DFT (r2SCAN) run on L12 Cu3Ag in Pm-3m finished: 300 K resistivity of 8-nm-wide square nanowires from r2SCAN, corrected for spin-orbit interaction where applicable = 11.7 μΩ cm, Drude momentum relaxation time of electrons at 300 K in r2SCAN, with any spin-orbit coupling correction included = 26.7 fs, electron-phonon resistivity at 77 K in the Ziman approximation = 0.43 μΩ cm, ω_p (r2SCAN + SOC correction, if any) = 8.53 eV, (1/ρ)(dρ/dT) of the phonon-limited resistivity at 300 K in r2SCAN with any SOC correction = 0.356 % per K, r2SCAN electrical resistivity anisotropy ratio (max/min, including any SOC correction) = 1.00
DFT (r2SCAN) run on orthorhombic ScTi2N2 in No. 71 finished: 300 K resistivity of 8-nm-wide square nanowires from r2SCAN, corrected for spin-orbit interaction where applicable = 35.3 μΩ cm, Drude momentum relaxation time of electrons at 300 K in r2SCAN, with any spin-orbit coupling correction included = 11.6 fs, phonon-limited resistivity at 77 K from the Ziman formula (r2SCAN, including any spin-orbit correction) = 1.37 μΩ cm, ω_p (r2SCAN + SOC correction, if any) = 3.98 eV, (1/ρ)(dρ/dT) of the phonon-limited resistivity at 300 K in r2SCAN with any SOC correction = 0.472 % per K, r2SCAN electrical resistivity anisotropy ratio (max/min, including any SOC correction) = 1.36
DFT (r2SCAN) run on tetragonal SrRh2Ge2 in No. 139 finished: 300 K resistivity of 8-nm-wide square nanowires from r2SCAN, corrected for spin-orbit interaction where applicable = 23.6 μΩ cm, Drude momentum relaxation time of electrons at 300 K in r2SCAN, with any spin-orbit coupling correction included = 19.5 fs, phonon-limited resistivity at 77 K from the Ziman formula (r2SCAN, including any spin-orbit correction) = 2.55 μΩ cm, ω_p (r2SCAN + SOC correction, if any) = 4.07 eV, (1/ρ)(dρ/dT) of the phonon-limited resistivity at 300 K in r2SCAN with any SOC correction = 0.358 % per K, r2SCAN electrical resistivity anisotropy ratio (max/min, including any SOC correction) = 1.86
DFT (r2SCAN) run on hexagonal V2InC in No. 194 finished: 300 K resistivity of 8-nm-wide square nanowires from r2SCAN, corrected for spin-orbit interaction where applicable = 36.0 μΩ cm, Drude momentum relaxation time of electrons at 300 K in r2SCAN, with any spin-orbit coupling correction included = 13.5 fs, phonon-limited resistivity at 77 K from the Ziman formula (r2SCAN, including any spin-orbit correction) = 2.24 μΩ cm, ω_p (r2SCAN + SOC correction, if any) = 3.68 eV, (1/ρ)(dρ/dT) of the phonon-limited resistivity at 300 K in r2SCAN with any SOC correction = 0.427 % per K, ratio of the resistivity along the least conductive direction to that along the most conductive = 1.52